First-principles data

Compound  Space group  Case  Method  Remark  Equilibrium activation energy Q for diffusion via Mo vacancies in the Mo-rich limit, measured from its lowest-energy site [eV]  Activation energy for Mo-vacancy-mediated diffusion at equilibrium under Al-rich conditions, referenced to the most stable site [eV]
AlMo$_{3}$  Pm$\bar{3}$n  Co solute, rich limits from the elemental reference phases or the onset of spontaneous vacancy formation, neglecting secondary compound phases  PBEsol on r²SCAN geometries  the same calculation in r2SCAN missed its lab check; this route is in doubt  6.42  5.55